charge-compensated La-doped HfO2, space group Pbcn (No. 60), 6.25% cation-site doping, 1.56% of O sites vacant, clamped to the polar phase's (111) plane at +3% biaxial strain, in its own lowest orientation, one quasi-random Hf30La2O63 cell / r²SCAN+rVV10 / ECN(La) 6.2 / average bond length of La 2.403 Å / ECN(Hf) 5.8 / average bond length of Hf 2.096 Å / ECN(O) 2.9 / average bond length of O 2.103 Å